interstitial H in amorphous InGaZnO4, 168-atom sample no. 2 by HSE06 (relaxed in HSE06) + transition-state theory with r²SCAN prefactors (remark: a learned potential made the glass; the activation energy is too high, to judge by measurements) -> log D (base 10, D in cm²/s) for the +1 charge state at 100 °C -16.7, log D (base 10, D in cm²/s) for the +1 charge state at 200 °C -13.5, log D (base 10, D in cm²/s) for the +1 charge state at 300 °C -11.5, log D (base 10, D in cm²/s) for the +1 charge state at 400 °C -10.1